First-principles data

With r2SCAN, we obtain for monoclinic AuSrBaO2I in C2/m a volume per atom of 27 Å^3/atom. With r2SCAN+D3(BJ), we obtain for SrCaI4 in P2/m (-1% biaxial strain in the (100) plane) a volume per atom of 43 Å^3/atom.